Computed values

- HfTi₂Se₆ (space group P3̄1m, no. 162): r²SCAN+rVV10 nearest neighbours (Ti–Se) 2.57 Å, nearest neighbours (Hf–Se) 2.64 Å
- KSr₂RuO₅ (space group Immm, no. 71): r2SCAN meta-GGA nearest neighbours (Ru–O) 1.94 Å, nearest neighbours (Sr–O) 2.45 Å, nearest neighbours (K–O) 2.98 Å
- RbLiRuF₆ (space group P312, no. 149): r2SCAN meta-GGA nearest neighbours (Ru–F) 1.93 Å, nearest neighbours (Li–F) 2.03 Å, nearest neighbours (Rb–F) 2.79 Å
- NaMg2In2Cl7 (space group C2/m): r²SCAN+rVV10 nearest neighbours (Mg–Cl) 2.45 Å, nearest neighbours (In–Cl) 3.04 Å, nearest neighbours (Na–Cl) 3.37 Å
- Sc₄Pt₂Cu₃ (space group P3̄m1, no. 164): r2SCAN meta-GGA nearest neighbours (Cu–Cu) 2.57 Å, nearest neighbours (Sc–Pt) 2.67 Å, nearest neighbours (Sc–Cu) 2.76 Å
- Co₃SiH (space group Pm3̄m, no. 221): r2SCAN meta-GGA nearest neighbours (Co–H) 1.75 Å, nearest neighbours (Co–Si) 2.47 Å
- TlPaTiO5 (space group C2/c): r2SCAN meta-GGA nearest neighbours (Ti–O) 1.82 Å, nearest neighbours (Pa–O) 2.13 Å, nearest neighbours (Tl–O) 2.67 Å
- Mg2Ir3Ge (space group R-3m): r2SCAN meta-GGA nearest neighbours (Ir–Ge) 2.47 Å, nearest neighbours (Mg–Ir) 2.87 Å
- FrPuSbO₆ (space group Imma, no. 74): r²SCAN+U nearest neighbours (Sb–O) 1.96 Å, nearest neighbours (Pu–O) 2.04 Å, nearest neighbours (Fr–O) 3.26 Å
- Y₂HfAs₃ (space group I4/mmm, no. 139): r2SCAN meta-GGA nearest neighbours (Hf–As) 2.72 Å, nearest neighbours (Y–As) 2.83 Å
- Sr₂IrCu₃Sn₄ (space group P4̄m2, no. 115): r2SCAN meta-GGA nearest neighbours (Cu–Sn) 2.61 Å, nearest neighbours (Ir–Sn) 2.64 Å, nearest neighbours (Sr–Sn) 3.45 Å
- Ti₃Mn₄Si₄ (space group Immm, no. 71): r2SCAN meta-GGA nearest neighbours (Mn–Si) 2.32 Å, nearest neighbours (Ti–Si) 2.62 Å